Q: What does transition-state theory on optB88-vdW//r²SCAN+rVV10 give for the reaction [C2H2O2]H* + RuO4 → [C2H2O2]ORuO2(OH)* at a full inhibitor layer of acetic acid (bound by AcOH + OH* → C2H3O2* + H2O; 3.4 per nm²) on amorphous SiO2 with 4.1 OH per nm² (1.45 nm² cell, gas at 10 Pa) (remark: not checked against measurements; one patch of a glass that a learned potential made; the slab has a lower form; with estimated vibrations)?
A: The Arrhenius activation energy for reaction from the adsorbed state (250 °C) is 1.32 eV, the log10 of the surface reaction rate constant relative to the adsorbed state, k in s⁻¹, T = 250 °C is -1.5, the decadic logarithm of the reverse reaction rate constant, k in s⁻¹, at 250 °C is -3.5 and the log10 of the reactive sticking probability at 250 °C is -11.9.

Q: What does transition-state theory on optB88-vdW//r²SCAN+rVV10 give for the reaction [C3H4F3S]* + MoCl5 → Cl* + [C3H4F3S]MoCl4 at a full inhibitor layer of CF3C2H4SH (bound by CF3C2H4SH + OH* → C3H4SF3* + H2O; 2.7 per nm²), less one molecule per cell, on amorphous Al<sub>2</sub>O<sub>3</sub> film surface with an areal OH density of 7.2/nm² (1.11 nm² cell, gas at 10 Pa) (remark: not checked against measurements; from a constrained structure, not a true saddle; one patch of a glass that a learned potential made; the products lie above the transition state; the slab has a lower form; with estimated vibrations)?
A: The Arrhenius activation energy for reaction from the adsorbed state (400 °C) is 0.58 eV, the log10 of the surface reaction rate constant relative to the adsorbed state, k in s⁻¹, T = 400 °C is 8.8 and the log10 of the reactive sticking probability at 400 °C is 0.0.

Task: estimate the transition-state theory on r²SCAN+rVV10 result for the reaction HfCp(OMe)3 → C8H13HfO3* + H* (by C-H scission; HfCp(OMe)3 = (cyclopentadienyl)trimethoxohafnium) at a full inhibitor layer of butanethiol (bound by BuSH → C4H9* + S* + ½ H2; 2.7 per nm²) on clean W(110) (1.48 nm² cell, gas at 10 Pa) (remark: not checked against measurements; with estimated vibrations).
Answer: Arrhenius activation energy for reaction from the adsorbed state (250 °C) 1.00 eV, lg(A/s⁻¹) for the forward reaction of the adsorbed reactant, T = 250 °C 7.1, log10 of the surface reaction rate constant relative to the adsorbed state, k in s⁻¹, T = 250 °C -2.6, decadic logarithm of the reverse reaction rate constant, k in s⁻¹, at 250 °C 1.4 and log10 of the reactive sticking probability at 250 °C -13.4

Q: What does transition-state theory on optB88-vdW//r²SCAN+rVV10 give for the reaction Hf(NMe2)4 → C8H23HfN4* + H* (by C-H scission; Hf(NMe2)4 = tetrakis(dimethylamido)hafnium) at a full inhibitor layer of C6H6 (bound by C6H6 → C6H6*; 2.5 per nm²), less one molecule per cell, on clean Ru(0001) (1.57 nm² cell, gas at 10 Pa) (remark: not checked against measurements; an unconfirmed saddle; the inhibitors move aside, over an unknown barrier; with estimated vibrations)?
A: The Arrhenius activation energy for reaction from the adsorbed state (250 °C) is 0.69 eV, the log10 of the surface reaction rate constant relative to the adsorbed state, k in s⁻¹, T = 250 °C is 6.5 and the log10 of the reactive sticking probability at 250 °C is -7.0.

Task: estimate the transition-state theory on ωB97M-V//r²SCAN+rVV10 result for the reaction [C4H10O3P]H* + HfCl4 → [C4H10O3P]HfCl3* + HCl at a full inhibitor layer of butylphosphonic acid (bound by BuPO3H2 + OH* → PC4H10O3* + H2O; 4.5 per nm²) on hydroxylated monoclinic ZrO2(-111), with 4.5 bridging OH per nm² (1.33 nm² cell, gas at 10 Pa) (remark: not checked against measurements; an unconfirmed saddle; the reference layer relaxed to a lower form; with estimated vibrations).
Answer: Arrhenius activation energy for reaction from the adsorbed state (250 °C) 1.64 eV, log10 of the surface reaction rate constant relative to the adsorbed state, k in s⁻¹, T = 250 °C -2.7 and log10 of the reactive sticking probability at 250 °C -4.8

Q: What does transition-state theory on HSE06-D3(BJ)//r²SCAN+rVV10 give for the reaction Ru(EtCp)2 → C14H17Ru* + H* (by C-H scission, and then H2O leaves to the gas; Ru(EtCp)2 = bis(ethylcyclopentadienyl)ruthenium) at a full inhibitor layer of acetylacetone (enol) (bound by Hacac + OH* → C5H7O2* + H2O; 2.8 per nm²) on model of the native oxide film on cobalt, wurtzite CoO(0001) with bridging OH at a surface density of 5.7 nm⁻² (1.40 nm² cell, gas at 10 Pa) (remark: not checked against measurements; from a constrained structure, not a true saddle; other bonds change too; the highest top is that of the by-product's leaving; the true top may be higher; with estimated vibrations)?
A: The Arrhenius activation energy for reaction from the adsorbed state (250 °C) is 3.40 eV, the log10 of the surface reaction rate constant relative to the adsorbed state, k in s⁻¹, T = 250 °C is -19.6 and the log10 of the reactive sticking probability at 250 °C is -31.7.

Task: estimate the transition-state theory on rev-vdW-DF2//r²SCAN+rVV10 result for the reaction O-H* + MoO2Cl2 → O-MoO2Cl* + HCl at a full inhibitor layer of butanethiol (bound by BuSH + OH* → C4H9S* + H2O; 2.7 per nm²) on amorphous TiO<sub>2</sub> film surface with an areal OH density of 4.1/nm² (1.46 nm² cell, gas at 10 Pa) (remark: not checked against measurements; an unconfirmed saddle; one patch of a glass that a learned potential made; with estimated vibrations).
Answer: Arrhenius activation energy for reaction from the adsorbed state (400 °C) 0.67 eV, log10 of the surface reaction rate constant relative to the adsorbed state, k in s⁻¹, T = 400 °C 8.2, decadic logarithm of the reverse reaction rate constant, k in s⁻¹, at 400 °C 12.7 and log10 of the reactive sticking probability at 400 °C -1.4

Q: What does transition-state theory on optB88-vdW//r²SCAN+rVV10 give for the reaction [CH3S]* + HfCp(NMe2)3 → NMe2* + [CH3S]Hf(C5H5)(NMe2)2 (HfCp(NMe2)3 = (cyclopentadienyl)tris(dimethylamido)hafnium) at a full inhibitor layer of methanethiol (bound by MeSH + OH* → CH3S* + H2O; 3.3 per nm²) on amorphous HfO<sub>2</sub> film surface with an areal OH density of 6.7/nm² (1.19 nm² cell, gas at 10 Pa) (remark: not checked against measurements; from a constrained structure, not a true saddle; one patch of a glass that a learned potential made; the true top may be higher; with estimated vibrations)?
A: The Arrhenius activation energy for reaction from the adsorbed state (250 °C) is 0.68 eV, the log10 of the surface reaction rate constant relative to the adsorbed state, k in s⁻¹, T = 250 °C is 1.5, the decadic logarithm of the reverse reaction rate constant, k in s⁻¹, at 250 °C is 7.5 and the log10 of the reactive sticking probability at 250 °C is -6.6.

Task: estimate the transition-state theory on HSE06-D3(BJ)//r²SCAN+rVV10 result for the reaction [C5H9O2]* + Ru(tmm)(CO)3 → [C5H9O2]Ru(tmm)(CO)2* + CO (Ru(tmm)(CO)3 = tricarbonyl(trimethylenemethane)ruthenium) at a full inhibitor layer of pivalic acid (bound by tBuCOOH + NH2* → C5H9O2* + NH3; 3.4 per nm²), less one molecule per cell, on amorphous Si<sub>3</sub>N<sub>4</sub> with 4.3 NH<sub>2</sub> and 4.3 NH per 100 Å² of surface (1.16 nm² cell, gas at 10 Pa) (remark: not checked against measurements; its edge-sharing tetrahedra may be unusually reactive; one patch of a glass that a learned potential made; the slab has a lower form; with estimated vibrations).
Answer: Arrhenius activation energy for reaction from the adsorbed state (250 °C) 1.88 eV, log10 of the surface reaction rate constant relative to the adsorbed state, k in s⁻¹, T = 250 °C -4.6, decadic logarithm of the reverse reaction rate constant, k in s⁻¹, at 250 °C 9.9 and log10 of the reactive sticking probability at 250 °C -16.3

Task: estimate the transition-state theory on ωB97M-V//r²SCAN+rVV10 result for the reaction O-H* + Ru(tmm)(CO)3 → O-Ru(CO)3(tmm·H)* (Ru(tmm)(CO)3 = tricarbonyl(trimethylenemethane)ruthenium) at a full inhibitor layer of butanethiol (bound by BuSH + OH* → C4H9S* + H2O; 3.1 per nm²), less one molecule per cell, on amorphous Ta<sub>2</sub>O<sub>5</sub> film surface with an areal OH density of 4.7/nm² (1.27 nm² cell, gas at 10 Pa) (remark: not checked against measurements; an unconfirmed saddle; one patch of a glass that a learned potential made; the slab has a lower form; with estimated vibrations).
Answer: Arrhenius activation energy for reaction from the adsorbed state (250 °C) 0.83 eV, log10 of the surface reaction rate constant relative to the adsorbed state, k in s⁻¹, T = 250 °C 4.4, decadic logarithm of the reverse reaction rate constant, k in s⁻¹, at 250 °C 4.2 and log10 of the one-way (forward) rate per site in s⁻¹ at 250 °C, with no reverse reaction 0.1

Task: estimate the transition-state theory on rev-vdW-DF2//r²SCAN+rVV10 result for the reaction MoCl5 → MoCl4* + Cl* at a full inhibitor layer of butanoic acid (bound by nPrCOOH → C4H7O* + O* + ½ H2; 3.9 per nm²) on clean Mo(110) (1.54 nm² cell, gas at 10 Pa) (remark: not checked against measurements; from a constrained structure, not a true saddle; the adsorbed precursor is ionized, so this holds only at about one per cell; the inhibitors move aside, over an unknown barrier; the top may be a constrained point on the way into the layer; with estimated vibrations).
Answer: Arrhenius activation energy for reaction from the adsorbed state (400 °C) 0.30 eV, log10 of the surface reaction rate constant relative to the adsorbed state, k in s⁻¹, T = 400 °C 10.1 and log10 of the one-way (forward) rate per site in s⁻¹ at 400 °C, with no reverse reaction 3.6

Task: estimate the transition-state theory on optB88-vdW//r²SCAN+rVV10 result for the reaction [CO2]H* + RuO4 → [CO2]ORuO2(OH)* at a full inhibitor layer of HCOOH (bound by HCOOH → CHO2* + ½ H2; 6.7 per nm²) on clean Cu(111) (1.48 nm² cell, gas at 10 Pa) (remark: not checked against measurements; with estimated vibrations).
Answer: Arrhenius activation energy for reaction from the adsorbed state (250 °C) 1.03 eV, log10 of the surface reaction rate constant relative to the adsorbed state, k in s⁻¹, T = 250 °C 3.2, decadic logarithm of the reverse reaction rate constant, k in s⁻¹, at 250 °C 1.3 and log10 of the reactive sticking probability at 250 °C -4.6

Task: estimate the transition-state theory on r²SCAN+rVV10 result for the reaction MoF6 → MoF5* + F* on clean TiN(100) surface (1.16 nm² cell, gas at 10 Pa) (remark: this method missed its lab check on sticking probabilities; a structure isn't fully relaxed; the path was followed in a higher electronic state).
Answer: Arrhenius activation energy for reaction from the adsorbed state (250 °C) 0.37 eV, lg(A/s⁻¹) for the forward reaction of the adsorbed reactant, T = 250 °C 13.3, log10 of the surface reaction rate constant relative to the adsorbed state, k in s⁻¹, T = 250 °C 9.7, decadic logarithm of the reverse reaction rate constant, k in s⁻¹, at 250 °C -12.1 and log10 of the reactive sticking probability at 250 °C 0.0

Task: estimate the transition-state theory on r²SCAN+rVV10 result for the reaction Ru(cymene)(chd) → C16H21Ru* + H* (by C-H scission; Ru(cymene)(chd) = (1,3-cyclohexadiene)(p-cymene)ruthenium) on bare C54-TiSi2(001) (1.57 nm² cell, gas at 10 Pa) (remark: this method missed its lab check on sticking probabilities; a higher saddle may lie on the way; the adsorbed molecule has a nearly broken bond; the slab has a lower form).
Answer: Arrhenius activation energy for reaction from the adsorbed state (250 °C) 0.26 eV, lg(A/s⁻¹) for the forward reaction of the adsorbed reactant, T = 250 °C 13.1 and log10 of the surface reaction rate constant relative to the adsorbed state, k in s⁻¹, T = 250 °C 10.6